DFT results

Ni3B (space group Cmcm) was studied in DFT (r2SCAN), where its single-axis rms displacement u_rms (Ni, 0 K) equals 0.040 Å and its single-axis rms displacement u_rms (B, 0 K) equals 0.062 Å. Within DFT (r2SCAN), Y4PtGa12 (space group Im-3m) is found to have a single-axis rms displacement u_rms (Y, 0 K) of 0.039 Å, a single-axis rms displacement u_rms (Pt, 0 K) of 0.034 Å and a single-axis rms displacement u_rms (Ga, 0 K) of 0.044 Å. MgAs4 (space group P41212) was studied in DFT (r2SCAN), where its single-axis rms displacement u_rms (Mg, 0 K) equals 0.065 Å and its single-axis rms displacement u_rms (As, 0 K) equals 0.042 Å. Within DFT (r2SCAN), BiB3O6 (space group Pca21) is found to have a single-axis rms displacement u_rms (Bi, 0 K) of 0.031 Å, a single-axis rms displacement u_rms (B, 0 K) of 0.048 Å and a single-axis rms displacement u_rms (O, 0 K) of 0.049 Å.